Simulation summary

Sn$_{2}$Ge$_{3}$SiN$_{8}$ (space group Imm2), Bi replacing Ge (4-fold site), 1 in every 6 substituted by HSE06 hybrid DFT (remark: doubtful) => total magnetization of the cell 0.000 Bohr magnetons, largest atomic spin magnetic moment 0.000 Bohr magnetons
BaSrS$_{2}$O$_{8}$ (space group P$\bar{3}$m1), Cl replacing O (1-fold site), 1 in every 24 substituted by r²SCAN+D4 => total magnetization of the cell 1 Bohr magnetons, largest atomic spin magnetic moment 0.248 Bohr magnetons
Sc$_{2}$InAlN$_{4}$ (space group P4mm), Pb replacing Sc (site 2 of 2), 1 in every 8 substituted by r2SCAN meta-GGA (remark: doubtful: the moment doesn't fit the electron count, so bands are partly filled on this k-mesh) => total magnetization of the cell 0.750 Bohr magnetons, largest atomic spin magnetic moment 0.147 Bohr magnetons
SrAuBi (space group P63mc), neutral Bi vacancy, 24-atom cell by DFT (PBEsol) (remark: doubtful: the moment doesn't fit the electron count, so bands are partly filled on this k-mesh) => total magnetization of the cell 0.550 Bohr magnetons, largest atomic spin magnetic moment 0.028 Bohr magnetons
Mn2Cl2BrI (space group Cm), neutral I vacancy, 24-atom cell by mBEEF => total magnetization of the cell 1 Bohr magnetons, largest atomic spin magnetic moment 4.567 Bohr magnetons
KAs$_{4}$O$_{6}$Br (space group P6/mmm), neutral native Br interstitial, periodic cell with 36 atoms by BLYP+D3 => total magnetization of the cell 1 Bohr magnetons, largest atomic spin magnetic moment 0.441 Bohr magnetons
HfTiPt$_{2}$Se$_{8}$, Nb replacing Pt (site 1 of 2) in a sheet, 1 in every 4 substituted by DFT (PBEsol) => total magnetization of the cell 1 Bohr magnetons, largest atomic spin magnetic moment 0.312 Bohr magnetons
LaNi$_{2}$O$_{4}$ (space group I4$_{1}$/a), neutral vacancy on the La sublattice, periodic cell with 28 atoms by r²SCAN+rVV10 => total magnetization of the cell 7 Bohr magnetons, largest atomic spin magnetic moment 0.710 Bohr magnetons
AgTaO$_{3}$ (space group R$\bar{3}$c), Zr replacing Ta, 1 in every 8 substituted by r2SCAN meta-GGA (remark: doubtful: the moment doesn't fit the electron count, so bands are partly filled on this k-mesh) => total magnetization of the cell 0.561 Bohr magnetons, largest atomic spin magnetic moment 0.037 Bohr magnetons
CaZnAsCl, Se replacing Cl in a sheet, 1 in every 8 substituted by r2SCAN meta-GGA (remark: doubtful: the moment doesn't fit the electron count, so bands are partly filled on this k-mesh) => total magnetization of the cell 0.555 Bohr magnetons, largest atomic spin magnetic moment 0.053 Bohr magnetons
3R-CuInO$_{2}$, W replacing In, 1 in every 7 substituted by DFT (PBEsol) (remark: doubtful: the moment doesn't fit the electron count, so bands are partly filled on this k-mesh) => total magnetization of the cell 2.032 Bohr magnetons, largest atomic spin magnetic moment 1.450 Bohr magnetons
GaAlO$_{3}$ (space group Cm), Hg replacing Ga (site 2 of 3), 1 in every 9 substituted by r²SCAN+rVV10 => total magnetization of the cell 1 Bohr magnetons, largest atomic spin magnetic moment 0.228 Bohr magnetons
stannite-type Cu$_{2}$CdSnTe$_{4}$, Fe replacing Cu, 25% Fe doping by DFT (PBEsol) (remark: doubtful: the moment doesn't fit the electron count, so bands are partly filled on this k-mesh) => total magnetization of the cell 3.125 Bohr magnetons, largest atomic spin magnetic moment 2.792 Bohr magnetons
MnBiNbO5 (space group P1), Pb substituting for Bi, 1 in 4 by BEEF-vdW => total magnetization of the cell 1 Bohr magnetons, largest atomic spin magnetic moment 4.463 Bohr magnetons
coesite (SiO2) (space group C2/c), Mg substituting for Si (site 2 of 2), 1 in 8 by r2SCAN meta-GGA => total magnetization of the cell 2 Bohr magnetons, largest atomic spin magnetic moment 0.477 Bohr magnetons
InMn$_{2}$GaO$_{6}$ (space group R3), Cl replacing O (3-fold site), 1 in every 24 substituted by DFT (PBEsol) => total magnetization of the cell 33 Bohr magnetons, largest atomic spin magnetic moment 3.954 Bohr magnetons